DFT results

Ca3 O4 Zn1 (Pm, no. 6)
functional: PBEsol
θD from the mean sound velocity: 405.4 K

copper scandium oxide (C2/m, no. 12)
functional: r²SCAN
θD from the mean sound velocity: 465.0 K

Ca2 Se3 Sr1 (P-3m1, no. 164)
functional: PBEsol
θD from the mean sound velocity: 306.7 K

Li2 Se2 Sr1 (P-3m1, no. 164)
functional: PBEsol
θD from the mean sound velocity: 311.2 K

Mg2CdSnS4 (R3m)
functional: PBEsol
θD from the mean sound velocity: 360.7 K

C3 Hf1 Ta2 (Immm, no. 71)
functional: PBEsol
θD from the mean sound velocity: 586.0 K

Y2InO (R-3m)
functional: PBEsol
θD from the mean sound velocity: 358.8 K

Cu2 Mg1 S2 Se2 Si1 (C2, no. 5)
functional: PBEsol
θD from the mean sound velocity: 312.5 K

Na2 S4 Sb1 Sc1 (P2/m, no. 10)
functional: PBEsol
θD from the mean sound velocity: 367.1 K

Cu1 Pd1 Sc2 (P4/mmm, no. 123)
functional: HSE06
θD from the mean sound velocity: 334.5 K

magnesium metagermanate (Pmma, no. 51)
functional: PET-OMat-S+D3(BJ) (machine-learned potential)
θD from the mean sound velocity: 439.9 K

At1 Ba1 H1 O1 (C2/m, no. 12)
functional: PBEsol
θD from the mean sound velocity: 98.61 K

GaGeSb (R-3m)
functional: LDA
θD from the mean sound velocity: 272.6 K

strontium superoxide (C2/c, no. 15)
functional: HSE06
θD from the mean sound velocity: 324.5 K

ordered BaAgAs0.5P0.5 (P-6m2, no. 187)
functional: HSE06
θD from the mean sound velocity: 257.4 K

Be2 Cu1 In1 Te4 (I-42m, no. 121)
functional: LDA
θD from the mean sound velocity: 255.4 K

ordered Rb0.5K0.5TlBr2 (P2/m, no. 10)
functional: PBEsol
θD from the mean sound velocity: 123.7 K

Ca2 O5 W1 (C2, no. 5)
functional: PBEsol
θD from the mean sound velocity: 346.0 K

Al2 Cr1 Ga2 (Fmmm, no. 69)
functional: HSE06
θD from the mean sound velocity: 511.1 K

B4 In1 Sb5 (Imm2, no. 44)
functional: PET-OMAD-S (machine-learned potential)
θD from the mean sound velocity: 349.5 K

SrMgTi2O6 (Fm-3m)
functional: MACE-MPA-0+D3(BJ) (machine-learned potential)
θD from the mean sound velocity: 696.8 K

Cd1 Pb1 S1 Se1 (P-6m2, no. 187)
functional: LDA
θD from the mean sound velocity: 181.8 K

In6P3NSb2 (P3m1)
functional: PBEsol
θD from the mean sound velocity: 230.8 K

Pd5 Sn1 (C2, no. 5)
functional: PBEsol
remark: doubtful: it relaxed to a cell whose proportions differ from the given one's by over 8%
θD from the mean sound velocity: 283.0 K